Simulation summary

LC-ωPBE predicts that Rb3K3Pd3SiC5 [P31m] (middle pair) (remark: doubtful: it includes the strain energy of another functional's geometry) has an E_int of the pair (< 0 for attraction) of 0.957 eV.

r²SCAN+rVV10 gives a neutral Pt-on-Co antisite defect in Zr-Co-Pt compound ZrCoPt2 [I4/mmm] (36-atom cell, μ_i = μ_i(pure element)) (remark: doubtful: it includes the strain energy of another functional's geometry) a defect formation enthalpy ΔH_f of -1.0 eV.

HSE gives the (0 1 0) facet of barium oxide (BaO3) [Aea2] (slab thickness = 14.3 Å) a calculated lowest direct bandgap of 4.293 eV.

GGA-PBEsol gives the (1 0 0) facet of Fe-Co compound Fe4Co3 [I4/mmm] (slab thickness = 7.0 Å) a calculated E_gap of 0.0 eV.

optPBE-vdW gives the (1 0 0) facet of Pt-Pd-Cu compound PtPd4Cu4 [I4/mmm] (slab thickness = 8.0 Å) a DOS near E_F (about ±0.2 eV) of 1.123 states/eV per atom.

HSE gives a neutral Si-on-Sn antisite defect (site 4 of 5) in Si6GeSn5 [Cm] (36 atoms/cell) a DOS near E_F (about ±0.4 eV) of 0.053 states/eV per atom.

r²SCAN predicts that Mo at the Ru position (site 2 of 3) in Ru-Ni-Al compound Ru5NiAl6 [P4/mmm] (1 of 20 replaced) has a cell length a of 2.995 Å, a unit-cell edge length c of 17.59 Å, a doped-site bond distance d_avg, averaged over the 8 nearest neighbours of 2.680 Å and a volume change per atom of 0.847 %.

HSE gives a neutral F vacancy in K2PdF4 [P4/mmm] (28-atom cell) a calculated energy gap between occupied and unoccupied states of 2.863 eV, a cell spin magnetic moment of 1 μ_B and a maximum local spin moment of 0.638 μ_B.

MS2 gives calcium palladium oxide (CaPdO3) [Cmcm] a volume of 11 Å^3/atom.

HSE predicts that Ir at the Ru position (next to 4 Al, 6 Ru and 4 Ta) in Ta-Ru-Al compound TaRu5Al4 [P4/mmm] (1 of 20 replaced) has a DOS near E_F (about ±0.4 eV) of 0.349 states/eV per atom.

mBJ gives Cr substituting for Mg in zinc-blende MgSe [F-43m] (3.7% Cr) a cell spin magnetic moment of 4 μ_B and a maximum local spin moment of 3.672 μ_B.

rVV10 predicts that a sheet of CrPd2O6 [C2/m] (3 layers) has an E_vac − E_F of 7.4 eV.